{"compound": "monoclinic ZrO2(010) slab contacted on both sides by TiN(001), with a surplus of 5.5 O atoms nm⁻²", "system": "Ti atom (bonded to 1 O at 1.97 Å and 5 N at 2.08 to 2.18 Å; 4.2 Å from the defect's centre; in the electrode's outer plane) at H on O's site (2.0 Å into the monoclinic ZrO2(010) from the electrode's outer plane) in a stack", "method": "r2SCAN", "remark": "one small model of the interface; includes a wider rearrangement of the stack; atoms move off their sites", "Bader charge of Ti (ground state) [e]": 2.03}